Computed values

cubic SrY$_{2}$O$_{4}$ (space group Fd$\bar{3}$m), holes | r2SCAN with spin–orbit coupling | Seebeck coefficient at 900 K and a carrier concentration of 1e+18 cm⁻³: 836 μV K⁻¹ | Seebeck coefficient at 900 K and a carrier concentration of 1e+19 cm⁻³: 637 μV K⁻¹ | Seebeck coefficient at 900 K and a carrier concentration of 1e+20 cm⁻³: 439 μV K⁻¹ | Seebeck coefficient at 900 K and a carrier concentration of 1e+21 cm⁻³: 241 μV K⁻¹
trigonal CaBi$_{2}$O$_{6}$ (space group P$\bar{3}$1m), conduction-band electrons | r2SCAN with spin–orbit coupling | Seebeck coefficient at 900 K and a carrier concentration of 1e+18 cm⁻³: -519 μV K⁻¹ | Seebeck coefficient at 900 K and a carrier concentration of 1e+19 cm⁻³: -323 μV K⁻¹ | Seebeck coefficient at 900 K and a carrier concentration of 1e+20 cm⁻³: -146 μV K⁻¹
rhombohedral Ca$_{3}$Si$_{9}$B$_{36}$C (space group R3m), conduction-band electrons | r2SCAN with spin–orbit coupling | Seebeck coefficient at 900 K and a carrier concentration of 1e+18 cm⁻³: -614 μV K⁻¹ | Seebeck coefficient at 900 K and a carrier concentration of 1e+19 cm⁻³: -416 μV K⁻¹ | Seebeck coefficient at 900 K and a carrier concentration of 1e+20 cm⁻³: -224 μV K⁻¹ | Seebeck coefficient at 900 K and a carrier concentration of 1e+21 cm⁻³: -87 μV K⁻¹
cubic Laves phase PrPt$_{2}$, holes | r2SCAN with spin–orbit coupling (remark: The undoped crystal's own electrons and holes change the coefficient by 10 μV/K or more up to 10²¹ per cm³ at 300 K, up to 10²¹ at 600 K and up to 10²¹ at 900 K, and the second set's often at heavier doping and lower temperature too. Those values hang on the overlap, and on giving electrons and holes the same relaxation time) | Seebeck coefficient at 900 K and a carrier concentration of 1e+18 cm⁻³: 37 μV K⁻¹ | Seebeck coefficient at 900 K and a carrier concentration of 1e+19 cm⁻³: 37 μV K⁻¹ | Seebeck coefficient at 900 K and a carrier concentration of 1e+20 cm⁻³: 38 μV K⁻¹ | Seebeck coefficient at 900 K and a carrier concentration of 1e+21 cm⁻³: 38 μV K⁻¹